Simulation summary

HSE predicts that TlHfS₂F (P2₁/m) has a theoretical smallest direct gap of 2.224 eV. sX-LDA gives a (100) film of SrS3 (about 13 Å thick, with Te for the outermost S) a theoretical smallest direct gap of 1.716 eV.